Computed values

Q: What does r²SCAN give for Cd3BeO4 (Pmn21) (at 300 K)?
A: The cubic anharmonic force as a percentage of the harmonic force at classical thermal displacements is 21, the four-phonon scattering as a percentage of all scattering of heat-carrying phonons is 12 and the Wigner coherence term as a percentage of total κ_L is 5.

Q: What does r2SCAN+U give for monoclinic FeAsO4 (P21/c) (at 300 K)?
A: The cubic anharmonic force as a percentage of the harmonic force at classical thermal displacements is 15, the four-phonon scattering as a percentage of all scattering of heat-carrying phonons is 16 and the Wigner coherence term as a percentage of total κ_L is 11.

Q: What does r2SCAN+rVV10 give for MgCdGe2As4 (I-4) (at 600 K)?
A: The cubic anharmonic force as a percentage of the harmonic force at classical thermal displacements is 25, the four-phonon scattering as a percentage of all scattering of heat-carrying phonons is 20 and the Wigner coherence term as a percentage of total κ_L is 3.

Q: What does r²SCAN give for W2GdRbO8 (C2/c) (at 600 K)?
A: The cubic anharmonic force as a percentage of the harmonic force at classical thermal displacements is 21, the four-phonon scattering as a percentage of all scattering of heat-carrying phonons is 14 and the Wigner coherence term as a percentage of total κ_L is 27.